Calculated properties

| Crystal | Symmetry | System | Theory | Minimum O-Cu distance [Å] |
|---|---|---|---|---|
| cubic copper (Cu) | Fm$\bar{3}$m | substitutional-interstitial Mn-O pair (Mn on the Cu site), 108-site cell, d$_{pair}$ = 3.05 Å, 3 host neighbors in common, CN(O–Cu) = 6 | r²SCAN | 1.96 |